First-principles data

Mg$_{4}$SiGeSe$_{8}$ (F-43m, No. 216) / r²SCAN / E$_{f}$: -0.91 eV atom⁻¹
In5GaN6 (Cm) / PET-OMAD-S (machine-learned potential) / E$_{f}$: -0.09 eV atom⁻¹